First-principles data

When YFeAl (R-3m, #166) is calculated with r2SCAN meta-GGA, the density is 5.14 g/cm³, the E_hull (compound itself excluded from the hull) is 49 meV/atom, the cohesion energy is 4.40 eV per atom and the electronic DOS g(EF) is 0.53 per eV per atom.
When Ca2BN2Cl (C2/m, #12) is calculated with r2SCAN meta-GGA, the density is 2.10 g/cm³, the E_hull (compound itself excluded from the hull) is 91 meV/atom and the cohesion energy is 5.20 eV per atom. Experiment gives Ca2BN2Cl (orthorhombic) a density of 2.5 g/cm³ (from X-ray cell).
We ran r2SCAN+U on MnUO4 (R-3m) and found that its density is 8.30 g/cm³ and its E_hull (compound itself excluded from the hull) is 41 meV/atom. In the lab, MnUO4 (Imma) shows a density of 7.57 g/cm³ (X-ray density).
We ran r2SCAN meta-GGA on Zr5Sn3 (P63/mcm) and found that its density is 7.40 g/cm³, its E_hull (compound itself excluded from the hull) is -29 meV/atom, its cohesion energy is 5.41 eV per atom and its electronic DOS g(EF) is 0.49 per eV per atom.
We ran r2SCAN meta-GGA on thallium(III) fluoride (Pm-3m, #221) and found that its density is 5.43 g/cm³, its E_hull (compound itself excluded from the hull) is 72 meV/atom and its cohesion energy is 3.11 eV per atom. As measured, TlF3 (orthorhombic, Pnma) has a density of 8.65 g/cm³.
We ran r2SCAN meta-GGA on Fe5CoB2 (C2/m, #12) and found that its density is 7.48 g/cm³, its E_hull (compound itself excluded from the hull) is 74 meV/atom, its cohesion energy is 5.22 eV per atom and its electronic DOS g(EF) is 0.39 per eV per atom.
We ran r2SCAN+rVV10 on Cs4CdSb2Cl12 (R-3m, #166) and found that its density is 3.66 g/cm³, its E_hull (compound itself excluded from the hull) is -2 meV/atom and its cohesion energy is 3.11 eV per atom.
We ran DFT (PBE) on RbLi2SrH5 (P4/mmm) and found that its density is 2.53 g/cm³, its E_hull (compound itself excluded from the hull) is 49 meV/atom and its cohesion energy is 2.25 eV per atom.
We ran r2SCAN+U on Cs2TlMnCl6 (R-3m, #166) and found that its density is 4.04 g/cm³, its E_hull (compound itself excluded from the hull) is 29 meV/atom and its electronic DOS g(EF) is 0.10 per eV per atom.
When TlBiPo2 (Fd-3m, #227) is calculated with r2SCAN+rVV10, the density is 9.47 g/cm³, the E_hull (compound itself excluded from the hull) is -7 meV/atom and the cohesion energy is 2.66 eV per atom.
We ran r2SCAN meta-GGA on Ca2CoFeO5 (Pmc2_1, #26) and found that its density is 4.08 g/cm³, its E_hull (compound itself excluded from the hull) is 64 meV/atom and its cohesion energy is 5.35 eV per atom.
We ran DFT (PBE) on NpCoSi2 (Cmcm, #63) and found that its density is 9.11 g/cm³, its E_hull (compound itself excluded from the hull) is -5 meV/atom, its cohesion energy is 5.31 eV per atom and its electronic DOS g(EF) is 1.48 per eV per atom.
We ran r2SCAN meta-GGA on KBaCd3As3 (P4/nmm, #129) and found that its density is 5.70 g/cm³, its E_hull (compound itself excluded from the hull) is 48 meV/atom and its cohesion energy is 2.50 eV per atom.
When Y2ZrC2Cl2 (R-3m, #166) is calculated with DFT (PBE), the density is 4.23 g/cm³, the E_hull (compound itself excluded from the hull) is 77 meV/atom, the cohesion energy is 6.03 eV per atom and the electronic DOS g(EF) is 0.14 per eV per atom.
When LiCo2S2 (P4mm, #99) is calculated with r2SCAN meta-GGA, the density is 3.90 g/cm³, the cohesion energy is 4.02 eV per atom and the electronic DOS g(EF) is 0.37 per eV per atom.
When hcp Cd (P63/mmc) is calculated with r2SCAN meta-GGA, the density is 8.44 g/cm³, the E_hull (compound itself excluded from the hull) is 0 meV/atom, the cohesion energy is 1.07 eV per atom and the electronic DOS g(EF) is 0.23 per eV per atom. In experiments on it, the density is 8.642 g/cm³ (hcp, 298 K, X-ray) and the cohesive energy is 112 kJ/mol (hcp, atomisation energy).
When Lu4Os3Ga5 (Amm2) is calculated with DFT (PBE), the density is 12.53 g/cm³, the E_hull (compound itself excluded from the hull) is -8 meV/atom, the cohesion energy is 5.08 eV per atom and the electronic DOS g(EF) is 0.64 per eV per atom.
When YMg2Ga (Cmcm, #63) is calculated with r2SCAN meta-GGA, the density is 3.78 g/cm³, the E_hull (compound itself excluded from the hull) is 65 meV/atom, the cohesion energy is 2.97 eV per atom and the electronic DOS g(EF) is 0.51 per eV per atom.
We ran r2SCAN meta-GGA on HfNi4Ga3 (P4/mmm, #123) and found that its density is 10.03 g/cm³, its cohesion energy is 4.61 eV per atom and its electronic DOS g(EF) is 0.47 per eV per atom.
When Si9H (R-3m, #166) is calculated with DFT (PBE), the density is 2.07 g/cm³, the E_hull (compound itself excluded from the hull) is 8 meV/atom and the cohesion energy is 4.32 eV per atom.
We ran r2SCAN+rVV10 on Rb4I3Br (R-3m, #166) and found that its density is 4.18 g/cm³, its E_hull (compound itself excluded from the hull) is 11 meV/atom and its cohesion energy is 2.91 eV per atom.
When Ba2WMoO6 (Fm-3m) is calculated with r2SCAN meta-GGA, the density is 8.00 g/cm³, the E_hull (compound itself excluded from the hull) is 46 meV/atom, the cohesion energy is 6.13 eV per atom and the electronic DOS g(EF) is 0.14 per eV per atom.
When MnPd2O3 (Ama2, #40) is calculated with r2SCAN meta-GGA, the density is 6.99 g/cm³, the E_hull (compound itself excluded from the hull) is 180 meV/atom and the cohesion energy is 4.34 eV per atom.
When KCr3O8 (C2/m) is calculated with r2SCAN meta-GGA, the density is 3.03 g/cm³ and the cohesion energy is 4.90 eV per atom.
When MnB3 (P-6m2, #187) is calculated with r2SCAN meta-GGA, the density is 4.95 g/cm³, the E_hull (compound itself excluded from the hull) is 104 meV/atom, the cohesion energy is 5.62 eV per atom and the electronic DOS g(EF) is 0.15 per eV per atom.
When Sc4NiAlSi4 (Pmmn) is calculated with r2SCAN meta-GGA, the density is 3.66 g/cm³, the E_hull (compound itself excluded from the hull) is 47 meV/atom, the cohesion energy is 5.09 eV per atom and the electronic DOS g(EF) is 0.45 per eV per atom.
When Li6B7C5 (P-62m, #189) is calculated with DFT (PBE), the density is 2.07 g/cm³, the E_hull (compound itself excluded from the hull) is 68 meV/atom, the cohesion energy is 5.44 eV per atom and the electronic DOS g(EF) is 0.12 per eV per atom.
When Ca4MnO5 (C2/m, #12) is calculated with r2SCAN+U, the density is 3.72 g/cm³ and the E_hull (compound itself excluded from the hull) is 16 meV/atom.
We ran r2SCAN+U+rVV10 on Rb2LiCrF5 (I4/mmm) and found that its density is 4.02 g/cm³ and its E_hull (compound itself excluded from the hull) is 65 meV/atom.
We ran r2SCAN meta-GGA on cubic potassium perchlorate (F-43m, #216) and found that its density is 2.22 g/cm³, its E_hull (compound itself excluded from the hull) is 86 meV/atom and its cohesion energy is 2.93 eV per atom. As measured, it has a density of 2.177 g/cm³ (cubic, 613 K, X-ray density, X-ray powder diffraction).
When CsNaPb2Se3 (P-1, #2) is calculated with r2SCAN+rVV10, the density is 6.04 g/cm³ and the cohesion energy is 3.24 eV per atom.
When Cr2Ir3 (P-3m1, #164) is calculated with r2SCAN meta-GGA, the density is 16.37 g/cm³, the E_hull (compound itself excluded from the hull) is 80 meV/atom, the cohesion energy is 5.83 eV per atom and the electronic DOS g(EF) is 0.86 per eV per atom.